Calculated properties

[DFT (PBEsol)] FrCoBr₃ in P6₃/mmc, neutral bromine vacancy defect (Vac(Br)), 30 atoms per supercell, pure elements as reference: ΔE_f = 1.27 eV
[SG4] Ti₆Co₅ in Cmmm, neutral native titanium interstitial (Tiᵢ), 33-atom simulation cell, Ti-rich chemical potentials (remark: doubtful: it includes the strain energy of another functional's geometry): ΔE_f = -0.17 eV
[HSE06+D3(BJ)] CdHg₂S₂Se in C2, neutral native mercury interstitial (Hgᵢ), 24 atoms per supercell, pure elements as reference (remark: doubtful: it includes the strain energy of another functional's geometry): ΔE_f = 1.71 eV
[DFT (PBEsol)] FeAl₅ in P2₁/m, neutral native iron interstitial (Feᵢ), 36-atom simulation cell, Fe-rich chemical potentials: ΔE_f = 0.43 eV
[r2SCAN meta-GGA] CaPtP in Pmc21, neutral P vacancy (site 2 of 2), 24-atom cell, from the pure elements (remark: doubtful): ΔE_f = 3.21 eV
[HSE06 hybrid DFT] PdAu₂Sn₂ in C2/c, neutral tin antisite on the palladium site (Sn(Pd)), 30 atoms per supercell, pure elements as reference (remark: doubtful: it includes the strain energy of another functional's geometry): ΔE_f = 1.43 eV
[HSE06 hybrid DFT] ZrTi₅C₆ in C2/m, neutral titanium vacancy defect (Vac(Ti)) (site 2 of 3), 36 atoms per supercell, pure elements as reference (remark: doubtful: it includes the strain energy of another functional's geometry): ΔE_f = 10.04 eV
[r2SCAN meta-GGA] ZrFe6P4 in P-6m2, neutral Fe vacancy (4-fold site), 33-atom cell, from the pure elements: ΔE_f = 0.82 eV
[MS0] AgAl6 in R-3m, neutral Ag-on-Al antisite (site 1 of 3), 28-atom cell, Ag-rich (remark: doubtful: it includes the strain energy of another functional's geometry): ΔE_f = -0.16 eV
[PET-OMAD-S (machine-learned potential)] Zr₂AuAl₃ in R3̄m, neutral aluminum vacancy defect (Vac(Al)), 48 atoms per supercell, pure elements as reference: ΔE_f = 2.33 eV
[DFT-LDA] Ge₃Si₁₁C₂ in P1, neutral silicon vacancy defect (Vac(Si)) (site 9 of 11), 32 atoms per supercell, pure elements as reference (remark: doubtful: it includes the strain energy of another functional's geometry): ΔE_f = 1.91 eV
[r2SCAN+D3(BJ)] V₄HfTiO₁₀ in Amm2, neutral oxygen vacancy defect (Va(O)) (next to 2 Ti and 2 V), 48 atoms per supercell, pure elements as reference: ΔE_f = 5.89 eV
[HSE06 hybrid DFT] Ba4Au5Ge3 in Cm, neutral Au vacancy (next to 3 Ge), 36-atom cell, from the pure elements (remark: doubtful: it includes the strain energy of another functional's geometry): ΔE_f = 1.69 eV
[optPBE-vdW] Ti₄Pt₃ in R3̄, neutral hydrogen interstitial (Hᵢ), 28-atom simulation cell, Ti-rich chemical potentials (remark: doubtful: it includes the strain energy of another functional's geometry): ΔE_f = 0.39 eV
[optB88-vdW] Pt₃Pd₃Ge₂Si in P3, neutral silicon antisite on the germanium site (Si(Ge)) (3-fold site), 27 atoms per supercell, pure elements as reference (remark: doubtful: it includes the strain energy of another functional's geometry): ΔE_f = -0.75 eV
[HSE06 hybrid DFT] ZrV₄Ru₅ in P4/mmm, neutral hydrogen interstitial (Hᵢ), 40 atoms per supercell, pure elements as reference (remark: doubtful: it includes the strain energy of another functional's geometry): ΔE_f = -0.43 eV
[r2SCAN meta-GGA] Y₄Zn₃Al in Pmmm, neutral carbon interstitial (Cᵢ), 32 atoms per supercell, pure elements as reference: ΔE_f = -0.39 eV
[TM] LaPd₂O₄ in I4₁/a, neutral lanthanum vacancy defect (Vac(La)), 28 atoms per supercell, pure elements as reference (remark: doubtful: it includes the strain energy of another functional's geometry): ΔE_f = 11.98 eV
[DFT (PBEsol)] inverse spinel NiFe2O4 in Imma, neutral Fe vacancy (4-fold site), 28-atom cell, from the pure elements (remark: doubtful): ΔE_f = 1.46 eV
[HSE06 hybrid DFT] Sn₅Ge₇ in P2, neutral tin vacancy defect (Vac(Sn)) (site 4 of 4), 24-atom simulation cell, Sn-rich chemical potentials (remark: doubtful: it includes the strain energy of another functional's geometry): ΔE_f = 2.99 eV
[DFT (PBEsol)] TaNb₃W₃Mo in R3m, neutral niobium antisite on the tungsten site (Nb(W)) (next to 1 Mo, 4 Nb, 3 Ta and 6 W), 32 atoms per supercell, pure elements as reference: ΔE_f = 0.11 eV
[DFT (PBEsol)] LaPt₅Sb in P1̄, neutral lanthanum vacancy defect (Vac(La)) (20-fold site), 42 atoms per supercell, pure elements as reference: ΔE_f = 6.09 eV
[HSE06 hybrid DFT] VMoMn₄ in F4̄3m, neutral vanadium antisite on the molybdenum site, 24 atoms per supercell, pure elements as reference (remark: doubtful: it includes the strain energy of another functional's geometry): ΔE_f = -0.28 eV
[HSE06 hybrid DFT] SnGe7 in P-4m2, neutral Ge vacancy (site 3 of 4), 32-atom cell, Ge-rich (remark: doubtful: it includes the strain energy of another functional's geometry): ΔE_f = 2.97 eV
[HSE06 hybrid DFT] La₂RuFeSi₄ in Amm2, neutral ruthenium antisite on the iron site (Ru(Fe)), 32 atoms per supercell, pure elements as reference (remark: doubtful: it includes the strain energy of another functional's geometry): ΔE_f = -2.35 eV
[optB86b-vdW] SnGeSi4 in P-3m1, neutral Ge interstitial, 36-atom cell, from the pure elements (remark: doubtful: it includes the strain energy of another functional's geometry): ΔE_f = 2.71 eV
[DFT (PBEsol)] Ti₂VSi₂Ge in Cmmm, neutral vanadium antisite on the germanium site, 36 atoms per supercell, pure elements as reference: ΔE_f = 0.71 eV
[HSE06 hybrid DFT] CaSn₂S₄ in Ama2, neutral sulfur vacancy defect (Vac(S)) (2-fold site), 28 atoms per supercell, pure elements as reference: ΔE_f = 0.73 eV
[PET-OMat-S (machine-learned potential)] Rh₂Pt₃ in I4/mmm, neutral rhodium vacancy defect (Vac(Rh)), 45-atom simulation cell, Rh-rich chemical potentials: ΔE_f = 0.95 eV
[r2SCAN+SOC] TaW2Mo in Imm2, neutral W-on-Mo antisite, 36-atom cell, from the pure elements (remark: doubtful: it includes the strain energy of another functional's geometry): ΔE_f = 0.03 eV
[HSE06 hybrid DFT] Au3Ag5In4 in P3m1, neutral Ag-on-In antisite (site 2 of 4), 48-atom cell, from the pure elements (remark: doubtful: it includes the strain energy of another functional's geometry): ΔE_f = -0.07 eV
[DFT (PBEsol)] Mn₃Cu₃Se₈ in R3̄m, neutral copper vacancy defect (Vac(Cu)) (4-fold site), 28 atoms per supercell, pure elements as reference: ΔE_f = 0.36 eV